Simulation summary

Compound  Space group  Case  Method  Remark  Result
monolayer boron phosphide on a polar monolayer of α-In2Se3-type Ga2Se3  -  2×2 on √3×√3 cells, rotated by 30°, the polar layer strained to fit, the polar layer's dipole towards boron phosphide, which lies on its fourfold side  rev-vdW-DF2 with spin-orbit coupling  not checked against measurements  valence band offset (boron phosphide's edge minus the polar layer's) -0.621 eV; valence band edge of boron phosphide relative to the vacuum below the polar layer -6.555 eV; conduction band offset (boron phosphide's edge minus the polar layer's) -0.656 eV; conduction band edge of boron phosphide relative to the vacuum below the polar layer -5.651 eV
indium gallium oxide (amorphous, 2 In per 1 Ga)  -  O atom (bonded to 3 In and 1 Ga; 2.54 Å from the defect) at an O vacancy holding two H (charge 0; as two H on metals; the missing O was bonded to 2 In and 1 Ga; nearest metals Ga at 1.9 Å, In at 2.0 Å, In at 2.1 Å, In at 3.4 Å and In at 3.8 Å)  DFT (r2SCAN)  such values missed their lab check; a learned potential made the glass; the structure isn't a minimum in HSE06; includes a lasting rearrangement of the glass  electric quadrupole coupling constant C_Q of the O-17 nucleus -2.20 MHz; quadrupole asymmetry parameter η 0.29
Au(111) (clean surface)  -  C atom (in C3H9Si; bonded to 3 H and Si; one of 3 alike) of the adsorbed product of the step SiMe3(NMe2) → SiMe3* + NMe2*, 0.86 nm⁻² coverage  r2SCAN ΔSCF on r2SCAN+rVV10 geometries  its lab check passed, but had no case like this; the real surface's full reconstruction is left out; the product may have lower forms  BE(C 1s) relative to the Fermi edge with single-line experimental calibration 283.56 eV
m-HfO2 (space group P21/c) with substitutional Al at 3.12% and Y at 3.12% of cation sites plus charge-compensating vacancies at 1.56% of O sites  -  fully relaxed Hf30AlYO63 supercell, one special quasi-random structure  r2SCAN+rVV10  -  mass density ρ 9.828 g/cc; ω_eff of the polar phonons 341 cm-1
zincblende boron nitride  -  zinc at an interstitial site (Zn_i), chemical potentials referenced to the elemental phases  r2SCAN with HSE06 band edges  a lower state may be missing; the guest may have taken a host atom's site; not converged with the cell's size; not checked against measurements  stable charge state q at midgap EF 0.00 e
amorphous indium gallium zinc oxide with an atomic ratio of In:Ga:Zn = 2:1:2  -  O atom (neighbours Zn at 1.93 Å (which has 4 O), In at 2.09 Å (5 O), In at 2.09 Å (5 O), In at 2.41 Å (6 O)), quenched, defect-free, sample ID 2, 1 eV broadening applied, energy calibrant: measured ZnO peak  LAK with a full core hole on r2SCAN geometries  such values missed their lab check; a learned potential made the glass  O K-edge onset energy (σ = 0.25 Mb) 531.37 eV; center of gravity of the O K-edge absorption from 528 to 548 eV 538.59 eV; E_peak (O K-edge XAS, peak 1 of 4) 532.4 eV; absorption peak position E_peak at the O K edge (peak 2 of 4) 534.4 eV; O K-edge XAS peak energy E_peak (3rd of 4) 539.2 eV; oxygen K-edge absorption peak energy (4th of 4 peaks) 543.2 eV
wurtzite gallium nitride  No. 186  zinc incorporated on the gallium sublattice paired with fluorine incorporated on the nitrogen sublattice (Zn_Ga–F_N), charge -1, atom: Zn with 3 N at 1.96 to 1.99 Å and 1 F at 2.08 Å, part of the defect  HSE06 ΔSCF on r2SCAN geometries  such values missed their lab check, which had only other elements  Zn 2p XPS chemical shift vs. Zn on the Ga site (q = -1) 0.62 eV
amorphous In-Ga-Zn oxide (In:Ga:Zn = 1:3:6)  -  O atom (neighbours Ga at 1.93 Å (which has 4 O), Zn at 1.97 Å (4 O), Zn at 1.99 Å (3 O), In at 2.16 Å (5 O); 2.54 Å from the defect) at an O vacancy (charge +2; the missing O was bonded to 1 Ga and 3 Zn; nearest metals Zn at 2.0 Å, Zn at 2.5 Å, Zn at 2.8 Å, Zn at 2.8 Å and Ga at 3.0 Å)  DFT (r2SCAN)  such values missed their lab check; a learned potential made the glass; includes a lasting rearrangement of the glass  electric quadrupole coupling constant C_Q of the O-17 nucleus 1.76 MHz; quadrupole asymmetry parameter η 0.77